Simulation summary

We ran RPBE//rev-vdW-DF2 on the reaction RhH(PF3)4* + H* → Rh(PF3)4* + H2* on Si-terminated MnP-type RhSi(011) (axes b < a < c) (remark: this method puts whole depositions too far uphill) and found that its reaction energy (each species adsorbed separately) is 0.80 eV.
We ran optB88-vdW//rev-vdW-DF2 on the reaction SiCl2F2* → SiCl2F* + F* on Si-terminated NiSi2(111) (remark: not checked against measurements) and found that its reaction energy (each species adsorbed separately) is -0.73 eV.